DFT results

formula & symmetry & case & functional & remark & result & measured \\
\hline
YNiPt$_2$ & No. 194 & - & r2SCAN meta-GGA & - & rigidity modulus 46 GPa; elastic modulus (E) 124 GPa & - \\
VW$_4$Sb & No. 129 & - & r2SCAN meta-GGA & - & net magnetization 0.00 μ_B/atom & - \\
CaTi$_8$O$_6$ & No. 10 & - & r2SCAN meta-GGA & - & ΔH$_f$ -2.32 eV atom⁻¹ & - \\
PbGd8O13 & R-3m & - & r2SCAN meta-GGA & - & maximum local magnetic moment 6.84 μ_B; magnetisation μ$_{0M}$ 0.00 T; energy of the lowest non-ferromagnetic order relative to the ferromagnetic state -5 meV per magnetic atom & - \\
Ba$_9$Zr$_8$TeO$_{27}$ & No. 8 & - & r2SCAN meta-GGA & - & density 6.20 g/cm^3; ΔE vs. competing phases 27 meV atom⁻¹; cohesive energy E$_c$ 6.58 eV atom⁻¹ & - \\
TiVO4 & Pmma & - & HSE06 hybrid DFT & - & computed E$_{gap}$ 0.60 eV & - \\
RbKHf6Ti9C12O6 & P-6c2 & - & r2SCAN meta-GGA & with most of the surface rearranged & elongation of the equilibrium morphology 1; flatness of the equilibrium crystal shape 6.23; Wulff area ratio A$_{hkl}$/A$_{total}$ for the dominant form 77 %; average surface energy of the equilibrium crystal shape 0.89 J/m²; formation energy of a 5 nm nanoparticle -1.494 eV atom⁻¹; equilibrium morphology sphericity 0.56 & - \\
Ta$_3$Re$_2$C (221) & No. 213 & - & r2SCAN meta-GGA & - & surface energy per unit area 3.00 J/m² & - \\
K$_2$MnRhH$_6$ & No. 225 & - & r2SCAN meta-GGA & - & density 3.49 g/cm^3; ΔE vs. competing phases 106 meV atom⁻¹; cohesive energy E$_c$ 2.66 eV atom⁻¹; total DOS at the Fermi energy 0.11 per eV per atom & - \\
Ir2SnB & P-62m & - & r2SCAN meta-GGA & - & cell volume per atom 15.0 Å3/atom & - \\
Y3InSe6 & Cmc21 & - & r2SCAN+rVV10 & - & E$_b$ (hydrogenic donor) 92.2 meV; donor Bohr radius 5.7 Å; total (electronic + ionic) dielectric constant ε$_0$ for screening of a point charge 13.7 & - \\
Ca4HfZr3S12 & R3 & - & r2SCAN meta-GGA & - & net magnetization 0.00 μ_B/atom & - \\
Ni7FeGe8Te8O48 & P-3 & element: Fe & PBEsol+U+V (U and V by linear response) & - & largest magnetic moment on any atom calculated with PBEsol+U+V 3.53 μ_B & - \\
CaSm2Gd5N8 & I4/mmm & - & r2SCAN meta-GGA & 4f moments left out & net magnetization 2.12 μ_B/atom & - \\
CuZn$_{14}$Ga$_4$Al$_5$V$_8$N$_{32}$ & No. 1 & - & r2SCAN meta-GGA & - & ΔH$_f$ -0.75 eV atom⁻¹ & - \\
CuTiS$_2$ & No. 160 & - & r2SCAN meta-GGA & - & rigidity modulus 48 GPa; elastic modulus (E) 121 GPa & - \\
MgB$_2$N$_2$ & No. 166 & - & r2SCAN meta-GGA & - & ΔH$_f$ -0.69 eV atom⁻¹ & - \\
Na3NbSe4 & Fdd2 & (100) surface & r2SCAN+rVV10 & - & surface energy per unit area 0.35 J/m² & - \\
CdInP$_2$ & No. 115 & - & r2SCAN+rVV10 & - & net magnetization 0.00 μ_B/atom & - \\
Ni$_4$Al$_5$O & No. 115 & - & r2SCAN meta-GGA & - & maximum local magnetic moment 0.10 μ_B; magnetisation μ$_{0M}$ 0.01 T; magnitude of the spin polarisation P at the Fermi energy 9 %; energy of the lowest non-ferromagnetic order relative to the ferromagnetic state 8 meV per magnetic atom & - \\
ordered Ge$_{0.5}$Si$_{0.5}$O$_2$ & No. 5 & neutral oxygen monovacancy & r2SCAN with the RPA's correction & - & energy to create a vacancy of the most electronegative constituent (RPA-corrected) 3.00 eV & - \\
KSiH3S & P21/c & - & HSE06 hybrid DFT & - & computed E$_{gap}$ 4.81 eV & - \\
Co9S4 & I4/m & - & r2SCAN meta-GGA & - & rigidity modulus 48 GPa; elastic modulus (E) 116 GPa & - \\
BaCu2SnSeS3 & Ama2 & - & r2SCAN meta-GGA & - & cell volume per atom 24.4 Å3/atom & - \\
tin tetraborate (SnB$_4$O$_7$) & No. 13 & - & r2SCAN meta-GGA & - & density 3.50 g/cm^3; ΔE vs. competing phases 46 meV atom⁻¹; cohesive energy E$_c$ 6.31 eV atom⁻¹ & SnB4O7 (β, Pmn21): density = 4.44 g/cm³ (calculated from X-ray cell) \\
Tl$_2$TaO$_4$ & No. 139 & - & r2SCAN meta-GGA & - & density 10.03 g/cm^3; ΔE vs. competing phases 165 meV atom⁻¹; cohesive energy E$_c$ 5.18 eV atom⁻¹; total DOS at the Fermi energy 0.41 per eV per atom & - \\
ordered Mg$_{0.8}$Zn$_{0.2}$O & No. 12 & aluminum substitutional on magnesium & a hydrogen-like model (on r2SCAN's band mass) & a hydrogen-like estimate & aluminum donor binding energy below the conduction band edge with the HSE06 hybrid functional 0.04 eV; depth of the deepest CTL from the closest band edge (HSE06 hybrid functional) 0.04 eV & - \\
Lu$_{15}$Ga$_5$Sn$_4$ & No. 63 & - & r2SCAN meta-GGA & - & bulk modulus B$_0$ 71 GPa & - \\
Mg$_3$GeN & No. 221 & - & r2SCAN meta-GGA & the magnetic order is undecided & net magnetization 0.04 μ_B/atom & - \\
Sc$_3$HfAs$_4$ & No. 221 & - & r2SCAN meta-GGA & - & net magnetization 0.00 μ_B/atom & - \\
Ba$_4$TiBi$_4$ & No. 114 & - & r2SCAN+rVV10 & - & cell volume per atom 42.8 Å3/atom & - \\
Sc$_2$GaSi$_2$ (100) & No. 127 & - & r2SCAN meta-GGA & - & electron work function 4.25 eV & - \\